{"compound": "Ni2Ag4Ti2B", "space_group": "#139", "method": "DFT (PBEsol)", "remark": "without LO-TO splitting", "highest zone-center phonon frequency [cm-1]": 652}
{"compound": "SrMgSb", "space_group": "I4/mmm", "system": "at 4 GPa", "method": "DFT (r2SCAN)", "remark": "without LO-TO splitting", "highest zone-center phonon frequency [cm-1]": 252}